DFT results

BaMg2In2 (space group I4/mmm) | HSE12s (remark: without LO-TO splitting) | maximum zone-center phonon frequency (no LO-TO splitting): 203 cm-1
BaCrNiAs₂ (barium chromium nickel arsenide) (space group I-4m2, tetragonal) | SevenNet-l3i5 (machine-learned potential) (remark: without LO-TO splitting) | maximum zone-center phonon frequency (no LO-TO splitting): 217 cm-1
Pt2Si (space group I4/mmm), +2.4% biaxial strain in the (100) plane | HSE12 (remark: without LO-TO splitting) | maximum zone-center phonon frequency (no LO-TO splitting): 326 cm-1
CaZn₃S₂Se₂ (space group R3m, rhombohedral) | r²SCAN (remark: without LO-TO splitting) | maximum zone-center phonon frequency (no LO-TO splitting): 337 cm-1
AuCuIn4 (space group P4/mmm), +1% biaxial strain in the (110) plane | PET-MAD-S 1.6 (machine-learned potential) (remark: without LO-TO splitting) | maximum zone-center phonon frequency (no LO-TO splitting): 152 cm-1
BiGaSb2S6 (space group R3m), on the lattice of BiInSb2S6 | r2SCAN+D3(BJ) (remark: without LO-TO splitting) | maximum zone-center phonon frequency (no LO-TO splitting): 287 cm-1
TaHf₂Mo₃Al₂ intermetallic (space group C2, monoclinic) | SevenNet-l3i5 (machine-learned potential) (remark: without LO-TO splitting) | maximum zone-center phonon frequency (no LO-TO splitting): 337 cm-1
aluminum tetraoxycarbide (space group Cmc2₁, orthorhombic), +0.75% uniaxial deformation along [001] | HSE06 (remark: without LO-TO splitting) | maximum zone-center phonon frequency (no LO-TO splitting): 918 cm-1
Pb3CdSe3Te (space group R3m) | HSE06 (remark: without LO-TO splitting) | maximum zone-center phonon frequency (no LO-TO splitting): 151 cm-1
Ba₂AgAuO₄ (barium silver gold oxide) (space group C2/m, monoclinic) | rev-vdW-DF2 (remark: without LO-TO splitting) | maximum zone-center phonon frequency (no LO-TO splitting): 532 cm-1
LaPdCuZn (space group R3m), -2.4% biaxial strain in the (11-20) plane | PBEsol (remark: without LO-TO splitting) | maximum zone-center phonon frequency (no LO-TO splitting): 220 cm-1
hexagonal Fe₃Sn | r²SCAN (remark: without LO-TO splitting) | maximum zone-center phonon frequency (no LO-TO splitting): 266 cm-1
dimanganese nitride (space group P6₃/mmc, hexagonal), under 6 GPa | LDA (remark: without LO-TO splitting) | maximum zone-center phonon frequency (no LO-TO splitting): 651 cm-1
ScCd2 (space group P6/mmm), on the lattice of ScZn2 | PET-MAD-S 1.6 (machine-learned potential) (remark: without LO-TO splitting) | maximum zone-center phonon frequency (no LO-TO splitting): 291 cm-1
TiNbTaC₃ (titanium niobium tantalum carbide) (space group Imm2, orthorhombic) | SevenNet-l3i5 (machine-learned potential) (remark: without LO-TO splitting) | maximum zone-center phonon frequency (no LO-TO splitting): 649 cm-1
Pb₂SnSSe₂ (space group P-3m1, trigonal) | PET-MAD-S 1.6 (machine-learned potential) (remark: without LO-TO splitting) | maximum zone-center phonon frequency (no LO-TO splitting): 193 cm-1
NaCa2TaO5 (space group Immm) | MACE-MPA-0 (machine-learned potential) (remark: without LO-TO splitting) | maximum zone-center phonon frequency (no LO-TO splitting): 722 cm-1
CdAl2Te4 (space group P4/nbm) | optPBE-vdW (remark: without LO-TO splitting) | maximum zone-center phonon frequency (no LO-TO splitting): 332 cm-1
ZnSnAsSb (space group Cc, monoclinic) | PBEsol (remark: without LO-TO splitting) | maximum zone-center phonon frequency (no LO-TO splitting): 236 cm-1
TlSiTe₃ (space group P-31m, trigonal) | vdW-DF-cx (remark: without LO-TO splitting) | maximum zone-center phonon frequency (no LO-TO splitting): 452 cm-1
NbNiB₄ (niobium nickel boride) (space group Cmmm, orthorhombic) | PBEsol (remark: without LO-TO splitting) | maximum zone-center phonon frequency (no LO-TO splitting): 1062 cm-1
Sn₄CdS₃Se₂ (space group I4mm, tetragonal), in the Pb₄CdS₃Se₂ lattice | SevenNet-0 (machine-learned potential) (remark: without LO-TO splitting) | maximum zone-center phonon frequency (no LO-TO splitting): 237 cm-1
InGa₃AlN₅ (indium gallium aluminum nitride) (space group R3m, rhombohedral), +0.8% (0001) biaxial strain | PBEsol (remark: without LO-TO splitting) | maximum zone-center phonon frequency (no LO-TO splitting): 756 cm-1
Ag₂CdSiSe₂Te₂ (space group C2, monoclinic) | PBEsol (remark: without LO-TO splitting) | maximum zone-center phonon frequency (no LO-TO splitting): 385 cm-1